Within DFT-r2SCAN, the (110) surface of ScCu2Al (space group Fm-3m) (4.3 Å film) is found to have a near-Fermi-level density of states (DOS, window half-width ≈ 0.2 eV) of 0.450 states/eV per atom.
Within PBEsol+DMFT, N8RuSc7 (space group P4/mmm, #123) (far configuration) is found to have a largest paramagnetic-state d-shell local moment at long times of 0.480 μB and a maximum equal-time d-shell moment of 1.516 μB.